Crystal  Space group  System  Functional  Calculated band gap E$_g$ [eV]  lab value
Ti2Ge  I4/mcm  -  HSE06  0.00  -
Sc5C  R-3m  -  GAM  0.00  -
Hf1 Si2 Ta3  Fmm2, no. 42  (110)-oriented surface, 6.6 Å thick film  HISS+SOC  0.00  -
H4 Na2 Pd1  I4/mmm, no. 139  -  HISS  4.00  -
Au1 Bi1  P6$_3$/mmc, no. 194  (10$\bar{1}$0)-oriented surface, 4.0 Å thick film  HSE06  0.00  -
Sc1 Se1 Zr1  P4/nmm, no. 129  -  PBEsol  0.00  -
O4 Si1 Zn2  I$\bar{4}$2m, no. 121  (101)-oriented surface, 4.0 Å thick film  HSE06  4.50  bulk O4 Si1 Zn2 (willemite, R-3): band gap = 5.4 eV
Mo2 Ni1 Pd11 Zn2  I4/mmm, no. 139  -  PBEsol  0.00  -